According to ωB97M-V/SMD//B3LYP-D4 with no outer waters, aqueous [TaF6]⁻ (octahedral, singlet) has a Ta IAO atomic charge of 2.26 e and a mean IAO charge of the coordinated fluorine atoms of -0.54 e.
At the ωB97M-V/SMD//B3LYP-D4 with no outer waters level, aqueous [Ta(C2O4)(OH)4]⁻ (distorted octahedral, singlet, ligand bound by 2 carboxyl O; ligand, in any protonation state: oxalate) shows a Ta IAO atomic charge of 1.99 e, an intrinsic atomic orbital charge on the oxalate ligand of -1.39 e, an average IAO charge per hydroxide ligand of -0.40 e and an IAO charge on the most positive H of 0.422 e.
At the ωB97M-V/SMD//B3LYP-D4 with no outer waters level, aqueous [Ta(OH)3(H2O)3]²⁺ (distorted octahedral, singlet) shows a Ta IAO atomic charge of 2.05 e, an average IAO charge per water ligand of 0.25 e, an average IAO charge per hydroxide ligand of -0.26 e and an IAO charge on the most positive H of 0.462 e.
According to ωB97M-V/SMD//B3LYP-D4 with no outer waters, [TaO(C6H4O2)(OH)2(H2O)]⁻(aq) (distorted octahedral, singlet, ligand bound by 2 phenolic O; ligand, in any protonation state: catecholate) has a Ta IAO atomic charge of 1.87 e, an intrinsic atomic orbital charge on the catecholate ligand of -1.21 e, a partial charge of the oxo oxygen in the intrinsic atomic orbital basis of -0.85 e, an OH2 ligand group charge from intrinsic atomic orbital analysis of 0.11 e, an average IAO charge per hydroxide ligand of -0.47 e and an IAO charge on the most positive H of 0.427 e.
According to ωB97M-V/SMD//B3LYP-D4 with no outer waters, [TaF3(OH)2(H2O)] in aqueous solution (octahedral coordination, spin singlet) has a Ta IAO atomic charge of 2.12 e, a mean IAO charge of the coordinated fluorine atoms of -0.55 e, an average IAO charge per hydroxide ligand of -0.35 e, an OH2 ligand group charge from intrinsic atomic orbital analysis of 0.22 e and an IAO charge on the most positive H of 0.453 e.
According to ωB97M-V/SMD//B3LYP-D4 with no outer waters, [Ta(SO3)(OH)3(H2O)] in aqueous solution (distorted octahedral, singlet, ligand bound by 2 O; ligand, in any protonation state: sulfite) has a Ta IAO atomic charge of 1.98 e, a SO3 ligand group charge from intrinsic atomic orbital analysis of -1.15 e, an average IAO charge per hydroxide ligand of -0.34 e, an OH2 ligand group charge from intrinsic atomic orbital analysis of 0.18 e and an IAO charge on the most positive H of 0.444 e.
According to ωB97M-V/SMD//B3LYP-D4 with no outer waters, [Ta(C10H12N2O8)(OH)(H2O)] in aqueous solution (square antiprismatic, singlet, ligand bound by 2 amine N and 4 carboxyl O; ligand, in any protonation state: ethylenediaminetetraacetate) has a Ta IAO atomic charge of 1.95 e, an intrinsic atomic orbital charge on the ethylenediaminetetraacetate ligand of -1.78 e, an OH2 ligand group charge from intrinsic atomic orbital analysis of 0.20 e, a net IAO charge on coordinated hydroxide of -0.38 e and an IAO charge on the most positive H of 0.441 e.
According to ωB97M-V/SMD//B3LYP-D4 with no outer waters, [Ta(C4H3O6)(OH)3]⁻(aq) (distorted octahedral, singlet, ligand bound by 1 alcohol O and 2 carboxyl O, protonated at alcohol O; ligand, in any protonation state: L-tartrate) has a Ta IAO atomic charge of 1.99 e, an intrinsic atomic orbital charge on the L-tartrate ligand of -1.85 e, an average IAO charge per hydroxide ligand of -0.38 e and an IAO charge on the most positive H of 0.421 e.
At the ωB97M-V/SMD//B3LYP-D4 with no outer waters level, [TaOCl(OH)3(H2O)]⁻(aq) (singlet with a distorted octahedral ligand arrangement) shows a Ta IAO atomic charge of 1.82 e, an IAO atomic charge of the chlorine ligand of -0.74 e, an average IAO charge per hydroxide ligand of -0.48 e, an OH2 ligand group charge from intrinsic atomic orbital analysis of 0.18 e, a partial charge of the oxo oxygen in the intrinsic atomic orbital basis of -0.81 e and an IAO charge on the most positive H of 0.439 e.
According to ωB97M-V/SMD//B3LYP-D4 with no outer waters, aqueous [Ta(H3SiO4)(OH)4(H2O)] (distorted octahedral, singlet, ligand bound by 1 O, protonated at O ×3; ligand, in any protonation state: silicate) has a Ta IAO atomic charge of 2.01 e, a H3SiO4 ligand group charge from intrinsic atomic orbital analysis of -0.50 e, an OH2 ligand group charge from intrinsic atomic orbital analysis of 0.12 e, an average IAO charge per hydroxide ligand of -0.41 e and an IAO charge on the most positive H of 0.433 e.
According to ωB97M-V/SMD//B3LYP-D4 with no outer waters, [Ta(H2PO4)2(OH)3(H2O)] in aqueous solution (octahedral, singlet, ligand bound by 2 phosphoryl O, protonated at phosphoryl O ×4; ligand, in any protonation state: phosphate) has a Ta IAO atomic charge of 2.02 e, an IAO ligand charge q(H2PO4), mean per ligand of -0.58 e, an average IAO charge per hydroxide ligand of -0.34 e, an OH2 ligand group charge from intrinsic atomic orbital analysis of 0.15 e and an IAO charge on the most positive H of 0.445 e.